Computed values

Compound & Space group & System & Theory & Computed band gap [eV] \\
\hline
MoPtS4 & P-6m2 & +0.8% uniaxial strain along [11-20] & PBE+D3(BJ) & 0.0 \\